{"formula": "Sn2Al3CuSc3", "sg": "P-62m, no. 189", "xc": "DFT-r2SCAN", "volume [Å³ per atom]": 19.3}
{"formula": "ordered Hf0.25Zr0.75Fe2", "sg": "R3m, no. 160", "xc": "DFT-r2SCAN", "volume [Å³ per atom]": 14.8}
{"formula": "Np2CaBa3O9", "sg": "C2/m, no. 12", "xc": "DFT-r2SCAN", "volume [Å³ per atom]": 16.6}
{"formula": "ThSrN2", "sg": "P6_3/mmc, no. 194", "xc": "DFT-r2SCAN", "volume [Å³ per atom]": 18.3}
{"formula": "AlCuPdZr", "sg": "P-3m1, no. 164", "xc": "DFT-r2SCAN", "volume [Å³ per atom]": 16.2}
{"formula": "Co2Fr6O5", "sg": "Cm, no. 8", "xc": "r2SCAN+U+rVV10", "volume [Å³ per atom]": 26.6}
{"formula": "CrV12Si3", "sg": "Pmmm, no. 47", "xc": "DFT-r2SCAN", "volume [Å³ per atom]": 12.8}
{"formula": "C16H26Cu2N4O12", "sg": "P-1", "xc": "r2SCAN+rVV10", "volume [Å³ per atom]": 8.9}
{"formula": "ordered CaAs0.5P0.5", "sg": "P-6m2, no. 187", "xc": "r2SCAN+rVV10", "volume [Å³ per atom]": 24.9}
{"formula": "TaAcRa2O6", "sg": "C2/m, no. 12", "xc": "DFT-r2SCAN", "volume [Å³ per atom]": 17.4}
{"formula": "NiBiAgTe3", "sg": "Pnma, no. 62", "xc": "r2SCAN+rVV10", "volume [Å³ per atom]": 25.9}
{"formula": "ZnRh4Y3", "sg": "P4/mmm, no. 123", "xc": "DFT-r2SCAN", "volume [Å³ per atom]": 18.2}